First-principles data

crystal, symmetry, system, method, calculated smallest direct gap [eV]
ScIn2N3, P-3m1, "-1.5% biaxial strain in the (0001) plane, other dimensions held", QSGW, 2.599